Calculated properties

We ran HISS on interstitial O in amorphous Ga-Zn oxide (Ga:Zn = 1:1) (at a site where it rests at charge 0 as a peroxide ion, with O bonded to Zn at 1.96 Å, Zn at 2.07 Å, and O bonded to Zn at 2.03 Å, Zn at 2.16 Å, Zn at 2.19 Å, Zn at 2.42 Å) (remark: a learned potential made the glass; not checked against measurements, and a related check on crystals missed; a single hole may be bound too weakly; one site in one model; may include the glass's own relaxation; a lower form of another sort isn't counted) and found that its effective electron correlation energy (U) is -1.22 eV. When an O atom (bonded to 2 In, 1 Ga and 1 Zn; to 2 Ga and 1 Zn without the defect; 2.53 Å from the defect) at interstitial H (charge -1; as H on metal; nearest metals Ga at 1.6 Å, Zn at 1.8 Å, Ga at 3.1 Å, In at 3.2 Å and Ga at 3.3 Å) in amorphous phase of In-Ga-Zn-O with 1:3:2 cation stoichiometry is calculated with DFT (r2SCAN) (remark: not checked against measurements; a learned potential made the glass; usually not the lowest form at this charge; without the cell's charged background, about 0.2 eV higher per unit of positive charge; with the core hole its sign may differ), the O 1s XPS binding energy shift (initial-state approximation) referenced to the mean of all O sites in the defect-free film is -0.37 eV and the initial-state oxygen 1s core-electron binding energy minus that of the same atom without the defect is -0.51 eV. We ran DFT (r2SCAN) on an O atom (bonded to 2 In and 2 Zn; 3.79 Å from the defect) at an O vacancy (charge +2; the missing O was bonded to 2 Ga and 1 Zn; nearest metals Ga at 1.8 Å, Zn at 1.9 Å, Ga at 2.7 Å, In at 3.1 Å and Zn at 3.1 Å) in amorphous In-Ga-Zn oxide (In:Ga:Zn = 1:3:6) (remark: not checked against measurements; a learned potential made the glass; without the cell's charged background, about 0.2 eV higher per unit of positive charge; with the core hole its sign may differ) and found that its O 1s XPS binding energy shift (initial-state approximation) referenced to the mean of all O sites in the defect-free film is -0.53 eV and its initial-state oxygen 1s core-electron binding energy minus that of the same atom without the defect is 0.03 eV. When H₂O₂/hydroxylated wz-ZnO(0001) with a bridging OH coverage of 5.6 nm⁻² (molecularly adsorbed at 0.92 per nm²) is calculated with r²SCAN+rVV10 (remark: the slab has an unscreened polarization field; at best metastable, as a reacted form is lower in r2SCAN+rVV10; a bond of the surface opens), the slab deformation energy is 1.26 eV, the E_def(adsorbate) is 0.78 eV, the adsorbate-surface interaction energy E_int at the adsorbed geometry is -3.65 eV, the nonlocal dispersion contribution to the adsorption energy is -0.16 eV, the ΔZPE of adsorption is -0.02 eV and the highest normal-mode wavenumber of the adsorbate in the harmonic approximation is 1757 cm⁻¹. When Rh on In's site in bixbyite In2O3 (Ia-3) (charge +2, spin 1, on the In site with 6 O at a mean 2.18 Å, about Ci symmetry, nucleus: Rh with 6 O at 1.87 to 2.03 Å, part of the defect and with the most spin) is calculated with DD-PBE0 on HSE06 geometries, the N↑ − N↓ in the atom's Voronoi cell is 1.185 electrons. We ran optB88-vdW on rev-vdW-DF2 geometries on an ordered monolayer of the amine C6H7N (R-NH2 → RNH2*, R = phenyl) on unmodified palladium (111) (grafting density 5.09 molecules/nm², 2 per simulation cell) (remark: not checked against measurements; r2SCAN+rVV10's magnetism here may be an artefact; noisy by about 0.05 eV) and found that its Φ_bare is 5.59 eV. When a WSSe/WSSe bilayer whose lower layer has its S side up and upper layer its S side down (Se-W-S then S-W-Se from the bottom), sliding from AbA BcB to AbA CaC (with +4% biaxial strain applied, stacking notation starts at the bottom, capitals mark anions) is calculated with optB86b-vdW (remark: not checked against measurements), the lattice const. (fixed to the 1L value at this strain) is 3.361 Å, the change in the potential step ΔV = V(vacuum above) − V(vacuum below) is 158.6 mV, the switchable out-of-plane polarization P_2D (half the absolute change in dipole per area) is 0.702 pC/m, the C11 (2D, monolayer) is 102.6 N/m and the C12 (2D, monolayer) is 20.8 N/m. When a complex of a nitrogen atom occupying an oxygen lattice site and a phosphorus atom occupying a silicon lattice site (N(O)–P(Si)) in zircon-type ZrSiO₄ (charge +1, spin 1/2, about Cs symmetry, nucleus: Si with 4 O at 1.62 to 1.63 Å, 3.55 Å from the atom with the most spin, mean of 2 alike) is calculated with hybrid DFT (HSE06) (remark: the isotropic part lacks core polarization), the A_iso(²⁹Si) is 0.84 MHz and the b(²⁹Si) (A∥ = a + 2b) is -0.34 MHz. We ran r²SCAN ΔSCF on r²SCAN+rVV10 geometries on a Si atom (in Cl5Si2; bonded to 3 Cl and Si) of the adsorbed product of the step O-H* + Si2Cl6 → O-Si(SiCl3)Cl2* + HCl (SiCl3 = trichlorosilyl) on GaAs(110) slab with each top Ga terminated by a single OH and each top As by a single H (coverage 0.74 × 10¹⁴ cm⁻²) (remark: not checked against measurements; the surface is metastable, as it has a lower form; the product may have lower forms) and found that its Si 2p3/2 binding energy shift relative to Si bonded to 3 Cl and Si in gas-phase Si₂Cl₆ is -1.25 eV, its ΔBE_initial-state(Si 2p3/2) vs. Si bonded to 3 Cl and Si in Si₂Cl₆(g) is -0.23 eV and its core-hole screening contribution to the Si 2p3/2 binding energy shift with respect to Si bound to 3 Cl and another Si in gaseous Si₂Cl₆ is -1.02 eV. We ran binary-encounter-Bethe (BEB) theory on G0W0 levels//ωB97X-D3(BJ) on gaseous RuOCl4 (name: tetrachlorooxoruthenium) (remark: not checked against measurements) and found that its 12 eV total electron ionisation (EI) cross-section is 0.297 Å², its 15 eV total electron ionisation (EI) cross-section is 2.64 Å², its 20 eV total electron ionisation (EI) cross-section is 7.29 Å², its 30 eV total electron ionisation (EI) cross-section is 13.6 Å², its 50 eV total electron ionisation (EI) cross-section is 18.7 Å² and its 70 eV total electron ionisation (EI) cross-section is 19.7 Å². When C on O's site with added H near the interface of amorphous SiO2 on amorphous InGaZnO4 (6.4 Å into the amorphous InGaZnO4 from interface 2) is calculated with TASK (remark: one site in one model; includes a wider rearrangement of the stack; an unsure charge correction; its depth differs with its charge; the same calculation in HSE06 missed its lab check), the ε(+7/+5) − E_VBM, a-InGaZnO₄ is 1.14 eV. We ran DFT (LDA) on the HfSSe-on-SnS₂ bilayer, with the HfSSe layer ordered Se-Hf-S upward, going from AbC AbC to AbC BcA stacking by sliding (anion positions in capital letters, lowest plane first, strained to remove the lattice mismatch) (remark: not checked against measurements) and found that its unit cell length a is 3.619 Å, its change in the potential step ΔV = V(vacuum above) − V(vacuum below) is 49.2 mV, its switchable out-of-plane polarization P_2D (half the absolute change in dipole per area) is 0.218 pC/m, its energy barrier for sliding out of AbC AbC stacking is 31.46 meV per unit cell, its areal energy barrier to sliding, leaving the AbC AbC stacking configuration is 2.774 meV Å⁻² and its sliding barrier starting from the AbC BcA stacking configuration is 7.80 meV per unit cell. When an O atom (bonded to 2 Ga and 1 Zn; 3.09 Å from the defect) at an O vacancy holding two H (charge 0; as two H on metals; the missing O was bonded to 1 In, 1 Ga and 2 Zn; nearest metals Zn at 1.9 Å, Zn at 2.0 Å, In at 2.2 Å, Ga at 2.3 Å and Ga at 3.6 Å) in amorphous phase of In-Ga-Zn-O with 1:4:1 cation stoichiometry is calculated with DFT (r2SCAN) (remark: such values missed their lab check; a learned potential made the glass; includes a lasting rearrangement of the glass), the ¹⁷O C_Q is 3.77 MHz and the EFG tensor asymmetry is 0.67. We ran PBEsol on HSE06 geometries on a complex of a gallium atom occupying an aluminum lattice site and a lanthanum atom occupying an aluminum lattice site (Ga(Al)–La(Al)) in α-Al₂O₃ (charge -1, spin 1/2, about C1 symmetry, nucleus: La with 10 O at 2.13 to 3.04 Å, part of the defect, 3.31 Å from the atom with the most spin) (remark: this charge is never the stable one; the isotropic part lacks core polarization) and found that its isotropic HFCC for lanthanum-139 is 24.8 MHz and its ¹³⁹La dipolar hyperfine term A_dip (A∥ = A_iso + 2A_dip) is 0.77 MHz. We ran r²SCAN on HSE06 geometries on Ca on Ga's site next to Fe on Ga's site in wurtzite GaN (P63mc) (charge 0, spin 2, about Cs symmetry, nucleus: Ga with 4 N at 1.92 to 1.96 Å, 3.25 Å from the atom with the most spin, mean of 2 alike) and found that its N↑ − N↓ in the atom's Voronoi cell is 0.019 electrons. When an O atom (bonded to 1 Ga and 2 Zn; 3.43 Å from the defect) at an O vacancy with one H 4.3 Å away (charge -1; as H on metal; the missing O was bonded to 2 In and 2 Zn; the metals nearest to the vacant site are In at 1.7 Å, Zn at 1.9 Å, Zn at 2.0 Å, Zn at 2.6 Å and Zn at 3.3 Å) in amorphous phase of In-Ga-Zn-O with 1:1:2 cation stoichiometry is calculated with DFT (r2SCAN) (remark: such values missed their lab check; a learned potential made the glass; it may ionize in a larger cell; metals trap two of the electrons, and in HSE06 such forms are almost never as stable as charge +1; includes a lasting rearrangement of the glass), the ¹⁷O C_Q is 4.17 MHz and the EFG tensor asymmetry is 0.57. We ran HSE06 ΔSCF on r²SCAN+rVV10 geometries on a surface Hf atom (bonded to 6 O, and to O of the adsorbate; 1.1 Å below the adsorbate-free surface's top heavy atom) beside intact adsorbed iPrOH on hydroxylated monoclinic HfO2(001), with 7.6 bridging OH per nm² (coverage 0.95 per nm²) (remark: its lab check passed, but had no case like this; its calibration, in a metal, may not carry over; less sure for a transition metal in a compound) and found that its EB(Hf 4f7/2) (adsorbate-free surface E_vac = 0, calibrated to one experimental line) is 21.44 eV. When the gas-phase abstraction MoCp2Cl2 + CH3 → MoCp2Cl + CH3Cl is calculated with transition-state theory with Eckart tunneling on PBE0-D3(BJ)//ωB97X-D3(BJ) (remark: not checked against measurements), the base-10 logarithm of the limiting high-pressure rate constant k∞ in cm³ molecule⁻¹ s⁻¹ at 100 °C is -17.8, the base-10 logarithm of the limiting high-pressure rate constant k∞ in cm³ molecule⁻¹ s⁻¹ at 200 °C is -16.9, the base-10 logarithm of the limiting high-pressure rate constant k∞ in cm³ molecule⁻¹ s⁻¹ at 300 °C is -16.3 and the base-10 logarithm of the limiting high-pressure rate constant k∞ in cm³ molecule⁻¹ s⁻¹ at 400 °C is -15.8. We ran r²SCAN+rVV10 on a single Zr atom adsorbed at a close-packed step of Cu(100) (remark: the adatom is metastable, as it's lower once it enters or rearranges the surface) and found that its E(step foot) − E(terrace) is -0.883 eV. We ran DD-r²SCAN on a zinc atom occupying a zirconium lattice site (Zn(Zr)) in monoclinic ZrO₂ (P2₁/c) (total spin moment of 1 μB in the -1 charge state and 0 μB in the -2 charge state) (remark: one charge is never the lowest (negative U)) and found that its (-/2-) double acceptor level above the valence band is 1.46 eV and its (-/2-) double acceptor level below the conduction band is 4.55 eV. When the formation of neutral [Sn(C₆H₄O₂)(H₂O)₂] and H⁺ from the [Sn(C₆H₅O₂)(H₂O)₂]⁺ cation in water (ligand, in any protonation state: catecholate) is calculated with ωB97M-V/SMD//B3LYP-D4 with 12 explicit outer waters (remark: this method missed its lab check; the method's mean absolute error on like measurements is 1.6 log units), the pKa value at 25 °C is 1.9 and the standard reaction Gibbs energy at 25 °C is 11.1 kJ mol⁻¹. When F trapped at a vacancy of N in MoN (Pnma) is calculated with r²SCAN+rVV10 on rescaled r²SCAN geometries (remark: not checked against measurements), the base-10 logarithm of the number of vacancies per host atom needed to bind half of the fluorine atoms at 100 °C is -52.2, the base-10 logarithm of the number of vacancies per host atom needed to bind half of the fluorine atoms at 400 °C is -29.3 and the base-10 logarithm of the number of vacancies per host atom needed to bind half of the fluorine atoms at 800 °C is -18.7. When gaseous ReO3Cl (name: chlorotrioxorhenium) is calculated with binary-encounter-Bethe (BEB) theory on G0W0 levels//ωB97X-D3(BJ) (remark: not checked against measurements), the 15 eV total electron ionisation (EI) cross-section is 0.674 Å², the 20 eV total electron ionisation (EI) cross-section is 3.03 Å², the 30 eV total electron ionisation (EI) cross-section is 6.68 Å², the 50 eV total electron ionisation (EI) cross-section is 10.2 Å², the 70 eV total electron ionisation (EI) cross-section is 11.3 Å² and the 100 eV total electron ionisation (EI) cross-section is 11.5 Å². We ran DFT (r2SCAN) on an O atom (bonded to 3 In and 1 Zn; 3.31 Å from the defect) at an O vacancy (charge +2; the missing O was bonded to 3 In; nearest metals In at 2.3 Å, In at 2.4 Å, In at 2.5 Å, Zn at 3.2 Å and In at 3.4 Å) in amorphous phase of In-Ga-Zn-O with 2:1:2 cation stoichiometry (remark: such values missed their lab check; a learned potential made the glass; includes a lasting rearrangement of the glass) and found that its ¹⁷O C_Q is 2.23 MHz and its EFG tensor asymmetry is 0.37. We ran PBEsol on r²SCAN+rVV10 geometries on Pb-substituted Ruddlesden-Popper Sr₅Ti₄O₁₃ (1 Pb on Sr sites per 2 f.u.) (no residual stress, S.G. P1, a ≤ b in the ideal RP frame) (remark: this method missed its lab check) and found that its optical dielectric constant along the a axis is 6.15, its bb component of the electronic dielectric tensor is 6.09 and its high-frequency relative permittivity parallel to the c axis is 5.95. We ran RPBE//rev-vdW-DF2 on the surface reaction WO(C₂H₅)Cl₃* + H* ⟶ WOCl₃* + C₂H₆* on the W(110) slab (remark: a lower path, on which other bonds change too, may exist; the barrier may be far too high, as the path may not begin at the reactant's lowest pose) and found that its activation energy relative to the separately adsorbed reactants is 1.30 eV. We ran B3LYP-D4/C-PCM with no outer waters on the aqueous [VO₂(C₂H₄O₂)₂(H₂O)₂]⁺ ion (distorted octahedral, singlet, ligand bound by 2 carboxyl O, protonated at carboxyl O ×2; ligand, in any protonation state: acetate) and found that its length of the shortest bond between V and a carboxyl O of the ligand is 2.148 Å, its longest V–O(carboxyl) bond length is 2.388 Å, its shortest V=O bond length is 1.590 Å, its longest V=O bond length is 1.623 Å and its vanadium–water bond length is 2.046 Å. When a free-standing 4-cation-layer film of hexagonal P-3m1 La₂O₃ with (0001) faces (indexing cell 3.9 × 3.9 × 6.1 Å, surface cell 2×2, H₂O coverage per face: 1 per 53 Å²) is calculated with r²SCAN+rVV10 (remark: not checked against measurements; it may have no barrier to the lower form; sensitive to the arrangement of H; only metastable; the k-mesh can miss a band edge), the ionisation energy I (mean of top and bottom faces) is 5.05 eV, the electron affinity E_vac − EC (avg. of both sides) is 1.19 eV and the calculated VBM–CBM gap (counting any surface states) is 3.86 eV. When P21/c HfO₂ with 3.12% of the cations replaced by La and 3.12% by P (cell and ions relaxed to zero stress, single Hf₃₀LaPO₆₄ SQS cell) is calculated with DFT (r2SCAN), the average clamped static dielectric constant is 18.4, the smallest principal static relative permittivity, strain-clamped is 15.5, the middle eigenvalue of the static dielectric tensor at fixed strain is 18.9 and the highest principal static relative permittivity at constant strain is 21.0. When the surface reaction RuHCl(CO)₃_ads → RuCl(CO)₃_ads + H_ads on RuAl(110), Al/Ru termination is calculated with optB88-vdW//rev-vdW-DF2 (remark: the same calculation in rev-vdW-DF2 missed its lab check), the transition-state energy relative to the adsorbed reactant is 0.06 eV. When an O atom (bonded to 2 In, 1 Ga and 1 Zn; to 2 In and 2 Ga without the defect; 2.42 Å from the defect) at an O vacancy (charge 0; the missing O was bonded to 1 In and 2 Zn; nearest metals Zn at 1.6 Å, In at 1.6 Å, Zn at 1.9 Å, Ga at 3.4 Å and Ga at 3.6 Å) in amorphous In-Ga-Zn oxide (In:Ga:Zn = 1:2:1) is calculated with DFT (r2SCAN) (remark: such values missed their lab check; a learned potential made the glass), the ¹⁷O C_Q is 3.20 MHz and the EFG tensor asymmetry is 0.58. When an O atom (neighbours Ga at 1.84 Å (which has 5 O), Ga at 1.87 Å (4 O)) in amorphous phase of In-Ga-Zn-O with 2:3:1 cation stoichiometry (sample 5, generated by quenching, no defect introduced) is calculated with HSE06 ΔSCF on r²SCAN geometries (remark: not checked against measurements; a learned potential made the glass), the O 1s XPS binding energy shift vs. the mean over O atoms in the defect-free film is -0.30 eV.